Calculations on In substituting for Pb (5-fold site) in orthorhombic CdPb$_3$S$_4$ [Imm2] (1/9 substitution) with r²SCAN (remark: doubtful: it includes the strain energy of another functional's geometry) yield a substitution energy of 0.43 eV. Calculations on monoclinic Al$_2$Ga$_5$Sb$_7$ [Cm] with HSE yield a computed widest gap in the density of states around E$_F$ of 0.943 eV and a computed energy of the lowest unoccupied state relative to the highest occupied state of 0.943 eV. With GGA-PBEsol, we obtain for Zn substituting for Fe in hexagonal CoFe$_3$Nb$_2$ [P6$_3$/mmc] (1/18 substitution) a near-Fermi-level density of states (DOS, window half-width ≈ 0.4 eV) of 1.300 states/eV per atom, a spin polarisation in the vicinity of the Fermi level of 4.13 %, a total spin moment per cell of 13.52 Bohr magnetons and a maximum spin magnetic moment on a single atom of 1.154 Bohr magnetons. Calculations on 1T-NbTe2 [P-3m1] with r²SCAN+D3(BJ) yield a formation energy from the elements of -0.50 eV/atom.